First-principles data

Ga diffusion along the coincidence interface between Rh (111) and the O-terminated (0001) face of α-quartz SiO₂, 13:4 lattice match, 13.9° rotation, strains of -1.5% and -1.5% in SiO₂
functional: DFT (r2SCAN)
remark: this method missed its lab check; an idealized interface
migration barrier of the pair of substitutional Ga and a vacancy on Rh sites (along [-101]): 2.07 eV
migration barrier of the pair of substitutional Ga and a vacancy on Rh sites (along [1-21]): 2.07 eV
migration barrier of the Ga interstitial or interstitialcy (along [-101]): 1.56 eV
migration barrier of the Ga interstitial or interstitialcy (along [1-21]): 1.56 eV